First-principles data

| Formula | Symmetry | System | Method | Remark | Result |
|---|---|---|---|---|---|
| Hf4Al2CN | P-3m1 | +0.5% biaxial strain in the (0001) plane | PET-MAD-S 1.6 (machine-learned potential) | - | energy relative to the unstrained cell 0.781 meV/atom; mean in-plane stress, positive in tension 1.529 GPa |
| NaMgP | P63mc | +0.75% biaxial strain in the (0001) plane | PET-MAD-S 1.6 (machine-learned potential) | - | energy relative to the unstrained cell 1.088 meV/atom; mean in-plane stress, positive in tension 0.918 GPa |
| ordered In₀.₂₅Ga₀.₂₅Al₀.₅N | P3m1, No. 156 | +1% biaxial strain in the (11-20) plane | SevenNet-0 (machine-learned potential) | - | energy relative to the unstrained cell 2.492 meV/atom; mean in-plane stress, positive in tension 3.256 GPa |
| ordered Ge₀.₅Si₂.₅N₄ | Pm, No. 6 | +2.4% uniaxial strain along [001], other dimensions held | GFN1-xTB (tight binding) | - | energy relative to the unstrained cell 6.217 meV/atom; uniaxial stress, positive in tension 7.065 GPa |
| La2NiIn5Ga5 | I-4m2 | +0.8% biaxial strain in the (001) plane | SevenNet-0 (machine-learned potential) | - | energy relative to the unstrained cell 0.586 meV/atom; mean in-plane stress, positive in tension 0.494 GPa |
| ordered Sn₀.₂₅Si₀.₇₅ | P4̄m2, No. 115 | -1% biaxial strain in the (110) plane | GFN1-xTB (tight binding) | - | energy relative to the unstrained cell 1.642 meV/atom; mean in-plane stress, positive in tension -1.092 GPa |
| ordered Ge₀.₅Si₀.₅O₂ | C2, No. 5 | -0.75% biaxial strain in the (001) plane | rigid-ion Morse (force field) | - | energy relative to the unstrained cell 0.733 meV/atom; mean in-plane stress, positive in tension -0.816 GPa |
| Al₃PAs₂ | P3m1, No. 156 | +1% biaxial strain in the (0001) plane | r2SCAN meta-GGA | - | energy relative to the unstrained cell 2.407 meV/atom; mean in-plane stress, positive in tension 1.761 GPa |
| famatinite-type Cu₃AsSe₄ | - | +3% uniaxial strain along [100] | PET-MAD-S 1.6 (machine-learned potential) | - | energy relative to the unstrained cell 2.842 meV/atom; uniaxial stress, positive in tension 1.380 GPa |
| ScSbO₄ | Cmmm, No. 65 | +3.6% shear strain between [001] and [010] | DFT (PBE) | - | energy relative to the unstrained cell 3.596 meV/atom; shear stress 2.604 GPa |
| Ge2Sb2Se2Te3 | Cm | +1% uniaxial strain along [100] | PET-OMat-S (machine-learned potential) | - | energy relative to the unstrained cell 0.343 meV/atom; uniaxial stress, positive in tension 0.371 GPa |
| HfMoSi2C4 | P3m1 | -3% biaxial strain in the (0001) plane, other dimensions held | DFT (PBE) | - | energy relative to the unstrained cell 32.66 meV/atom; mean in-plane stress, positive in tension -14.81 GPa |
| AuCu₅Sn₄Bi₂ | Cm, No. 8 | -1.5% biaxial strain in the (001) plane | PET-OMAD-S (machine-learned potential) | - | energy relative to the unstrained cell 3.720 meV/atom; mean in-plane stress, positive in tension -1.999 GPa |
| Ba₃Ti₂SnO₉ | Amm2, No. 38 | +2.4% uniaxial strain along [001], other dimensions held | DFT (PBE) | - | energy relative to the unstrained cell 4.033 meV/atom; uniaxial stress, positive in tension 4.110 GPa |
| Cs3BrI2 | I4/mmm | -0.75% biaxial strain in the (001) plane | r2SCAN meta-GGA | - | energy relative to the unstrained cell 0.519 meV/atom; mean in-plane stress, positive in tension -0.213 GPa |
| ordered In₀.₅Al₀.₅YN₂ | P3m1, No. 156 | +1% biaxial strain in the (0001) plane | CHGNet 0.3.0 (machine-learned potential) | - | energy relative to the unstrained cell 1.349 meV/atom; mean in-plane stress, positive in tension 1.167 GPa |
| tausonite (SrTiO₃) | - | -0.8% uniaxial strain along [111] | DFT (PBEsol) | - | energy relative to the unstrained cell 0.722 meV/atom; uniaxial stress, positive in tension -2.299 GPa |
| BiSbSeTe₂ | R3m, No. 160 | +3.6% biaxial strain in the (0001) plane, other dimensions held | PET-OMat-S+D3(BJ) (machine-learned potential) | - | energy relative to the unstrained cell 23.88 meV/atom; mean in-plane stress, positive in tension 3.175 GPa |
| Hf2TiSiO8 | I-4m2 | +2.4% uniaxial strain along [110], other dimensions held | DFT (PBEsol) | - | energy relative to the unstrained cell 5.619 meV/atom; uniaxial stress, positive in tension 6.504 GPa |
| CoPt2Ni3 | Cm | +0.8% biaxial strain in the (100) plane | EAM (force field) | - | energy relative to the unstrained cell 0.732 meV/atom; mean in-plane stress, positive in tension 1.185 GPa |
| Sn₅SiGe₆ | P3m1, No. 156 | -3% biaxial strain in the (11-20) plane | MS2 | doubtful | energy relative to the unstrained cell 19.65 meV/atom |
| Zr₃Si₃N₈ | R3, No. 146 | -1.5% biaxial strain in the (0001) plane | MACE-MPA-0 (machine-learned potential) | - | energy relative to the unstrained cell 4.343 meV/atom; mean in-plane stress, positive in tension -4.053 GPa |
| HfTiC | R3m, No. 160 | +1% biaxial strain in the (0001) plane | MACE-MPA-0 (machine-learned potential) | - | energy relative to the unstrained cell 3.080 meV/atom; mean in-plane stress, positive in tension 3.305 GPa |
| In₂Ga₃AlAs₆ | Cm, No. 8 | -1% uniaxial strain along [100] | DFT (PBEsol) | - | energy relative to the unstrained cell 0.872 meV/atom; uniaxial stress, positive in tension -1.089 GPa |